Simulation summary

tetragonal Hf8Sn (I4/mmm, #139)
functional: SCAN+rVV10
density of states within about 0.2 eV of the Fermi energy: 0.995 states/eV per atom

CoPtCu2 (I4/mmm)
functional: PBEsol
E_form: 0.05 eV/atom

tetragonal CuAuO2 (I4122, #98), Au-site Ge (Ge_Au), 1 in 8
functional: PBEsol
density of states within about 0.4 eV of the Fermi energy: 0.481 states/eV per atom

orthorhombic Ta3MoAsP3 (Amm2, #38), neutral Ta-site vacancy (V_Ta) (next to 2 As and 4 P), 24-atom cell
functional: HSE06
density of states within about 0.4 eV of the Fermi energy: 0.309 states/eV per atom

CoPt4Ni2Cu (P4mm), Pd substituting for Ni (site 2 of 2), 25% Pd
functional: optPBE-vdW
density of states within about 0.4 eV of the Fermi energy: 1.232 states/eV per atom
spin polarisation near the Fermi level: -31.18 %
total spin moment m_s of the cell: 8.08 μB
maximum local spin moment: 1.862 μB

rhombohedral Al2B4N5As (R3, #146), Al-site Cd (Cd_Al) (site 2 of 2), 1 in 8
functional: PBEsol+D3(BJ)
total spin moment m_s of the cell: 0.983 μB
maximum local spin moment: 0.141 μB

La3Bi2S (P-3m1), (11-20) surface, 4.5 Å film
functional: HSE06
calculated band gap E_g: 0.00 eV

cubic VCrFe2 (F-43m, #216)
functional: MACE-MPA-0 (machine-learned potential)
mean atomic volume: 12.0 Å³/atom

orthorhombic Ti5TaAl6 (Cmmm, #65), Ti-site Zr (Zr_Ti) (next to 8 Al, 1 Ta and 3 Ti), 1 in 15
functional: r2SCAN
unit cell dimension a: 5.646 angstrom
unit-cell parameter b: 8.166 angstrom
c: 8.488 angstrom
mean distance between the dopant and its 12 nearest neighbours: 2.889 angstrom
change in average atomic volume: 1.147 %

CdSnGeO4 (Pmc21)
functional: HISS
calculated largest E_g near the Fermi energy: 1.749 eV
calculated gap between the highest occupied and lowest unoccupied levels: 1.749 eV

PtNi4Cu4 (I4/mmm), (100) surface, 7.6 Å film
functional: HSE03
calculated band gap E_g: 0.00 eV

hexagonal La3YO6 (P-6m2, #187), neutral O-site vacancy (V_O), 30-atom cell
functional: r2SCAN
mean radial shift ⟨Δr⟩ of the defect's first neighbours (negative if inward): 0.095 angstrom
largest host-atom relaxation distance: 0.175 angstrom

NaInGe (F-43m), Hg substituting for Na, 1 in 8
functional: r2SCAN
unit cell dimension a: 6.632 angstrom
mean distance between the dopant and its 4 nearest neighbours: 2.826 angstrom
change in average atomic volume: 1.413 %

Ga7P2As5 (Cm), neutral Ga vacancy (site 5 of 7), 28-atom cell, from the pure elements
functional: PET-OMat-S (machine-learned potential)
formation energy E_f: 3.01 eV

rhombohedral PtNiF2(11-20) slab (R-3m, #166), 7.0 Å film
functional: r2SCAN
avg. NN distance r_NN: 2.062 angstrom
separation of the film's two opposite outermost atomic planes: 6.229 angstrom
minimum distance between any two atoms: 1.849 angstrom

trigonal ScTiSnN (P-3m1, #164), N-site C (C_N) (next to 6 Ti), 1 in 8
functional: HSEsol
density of states within about 0.4 eV of the Fermi energy: 0.366 states/eV per atom